compound  symmetry  system  method  remark  result
GaSiO3  P-31m  -  PBEsol  -  calculated band gap 3.46 eV
orthorhombic Pd2AuCu4  #63  -  SevenNet-0 (machine-learned potential)  doubtful: it relaxed to a cell whose proportions differ from the given one's by over 8%  bulk modulus 144 GPa
rhombohedral Co2Cu5  #166  -  PBEsol  -  lowest optical phonon at the zone centre (negative if imaginary) 53.31 cm⁻¹
Ge3N4  P31c  Co substituting for Ge (site 1 of 2), 1 in 12  HSE06  doubtful  calculated widest gap near the Fermi level 0.855 eV
tetragonal Y2Au2Pb  #136  (100)-oriented surface, 11.9 Å thick film  PET-OMat-S (machine-learned potential)  -  surface energy 0.96 J/m2
tetragonal Ta4NbW  #123  (110)-oriented surface, 6.9 Å thick film  PBEsol  -  work function 4.81 eV
tetragonal NbSiSe  #129  Ga_Si center, substituted fraction x = 1/8  r2SCAN+D3(BJ)-ATM  -  substitution energy 0.44 eV
stannite Cu2CdSnSe4  -  Sc_Cu center, substituted fraction x = 1/10  optB86b-vdW  doubtful: it includes the strain energy of another functional's geometry  substitution energy -1.72 eV